Task: estimate the r²SCAN result for dissolved Ta in RhAl (Pm-3m) (rich limits set by the pure elements or spontaneous vacancies, ignoring other compounds) (remark: this method missed its lab check; this route is in doubt).
Answer: equilibrium activation energy for diffusion by the Rh vacancy mechanism, relative to its most stable site (Rh-rich limit) 8.83 eV and equilibrium activation energy for diffusion by the Rh vacancy mechanism, relative to its most stable site (Al-rich limit) 3.53 eV